Computed values

Q: What does PBEsol on HSE06 geometries give for a W-on-Ga substitution in gallium nitride (charge +2, spin 1/2, about Cs symmetry, nucleus: W with 4 N at 1.91 to 1.94 Å, part of the defect and with the most spin) (remark: transition-metal guests' couplings missed their lab check; the orbital term is left out, and may be large; the isotropic part lacks core polarization)?
A: The axial ¹⁸³W hyperfine coupling b (A∥ = a + 2b) is 27.9 MHz.

Q: What does r2SCAN on HSE06 geometries give for a complex of a W-on-Hf substitution and a C-on-O substitution in baddeleyite-type hafnium oxide (charge -1, spin 1/2, on the O site with 4 Hf at a mean 2.20 Å, about C1 symmetry, nucleus: W with 1 C at 1.85 Å and 6 O at 2.00 to 2.71 Å, part of the defect and with the most spin) (remark: transition-metal guests' couplings missed their lab check; the orbital term is left out, and may be large; the isotropic part lacks core polarization; in a test radical the isotropic part was over 25% off the all-electron value)?
A: The axial ¹⁸³W hyperfine coupling b (A∥ = a + 2b) is -29.5 MHz.